r²SCAN predicts that SrMg3Al8 (P3m1) has a real part ε_1 of the complex permittivity for 633 nm light of -26 and an imaginary relative permittivity (2nk) at 633 nm of 28.
r²SCAN gives CrMnP (No. 189) an average Bader volume of Cr of 11.3 Å^3, an average Bader volume of Mn of 11.3 Å^3 and an average Bader volume of P of 18.3 Å^3.